Calculated properties

r2SCAN+rVV10 run on InTe [C2/m, monoclinic] (remark: doubtful: it includes the strain energy of another functional's geometry) finished: heat of formation = -0.40 eV atom⁻¹ [experimental value: InTe (I4/mcm): formation enthalpy -17.2 kcal/mol (298 K)]
PBE run on Li2TaNbO6 [C2, monoclinic] finished: heat of formation = -2.61 eV atom⁻¹
PBE run on Ge3C [P-6m2, hexagonal] finished: heat of formation = 0.58 eV atom⁻¹
PBE run on Cd5STe4 [R3m, rhombohedral] (remark: doubtful: it includes the strain energy of another functional's geometry) finished: heat of formation = -0.53 eV atom⁻¹
PBEsol run on Si3Sn2Ge [Cm, monoclinic] finished: heat of formation = 0.09 eV atom⁻¹
PBEsol+D3(BJ) run on orthorhombic BaBr2 (remark: doubtful: it includes the strain energy of another functional's geometry) finished: heat of formation = -2.71 eV atom⁻¹ [experimental value: formation enthalpy -757.3 kJ/mol (298 K)]
PBE+D3 run on Cd2ZnTe3 [Cc, monoclinic] (remark: doubtful: it includes the strain energy of another functional's geometry) finished: heat of formation = -0.42 eV atom⁻¹
PET-MAD-S 1.6 (machine-learned potential) run on ZrNbMo4S12 [Cm] (remark: doubtful: it includes the strain energy of another functional's geometry) finished: heat of formation = -1.10 eV atom⁻¹